When C15 HfCo₂ (space group Fd-3m, No. 227) is calculated with r2SCAN, the spin moment at the Hf site is 0.28 μB and the spin moment at the Co site is 1.34 μB.
We ran r²SCAN+D4 on C15 HfZn₂ (space group Fd-3m, No. 227) and found that its spin moment at the Hf site is 0.60 μB.
We ran vdW-DF2 on MgZn2-type HfMn₂ and found that its spin moment at the Hf site is 0.12 μB and its spin moment at the Mn site is 1.25 μB.